Simulation summary

Within r2SCAN ΔSCF on r2SCAN+rVV10 geometries, a surface Hf atom (bonded to 4 O and 2 F, and to C of the adsorbate; 1.0 Å below the adsorbate-free surface's top heavy atom) beside intact adsorbed C2H4 on fluorinated monoclinic HfO2(001), with 7.6 bridging F per nm² (coverage 0.95 per nm²) (remark: its lab check passed, but had no case like this; one of several forms of this termination; the surface is metastable, as it has a lower form; less sure for a transition metal in a compound) is found to have a XPS chemical shift of Hf 4f7/2 from the substrate component of 0.17 eV, a Hf 4f7/2 core-level shift excluding final-state screening, relative to the same line of the substrate of -0.06 eV and a final-state (screening) contribution to the Hf 4f7/2 binding energy shift from the substrate line of 0.23 eV.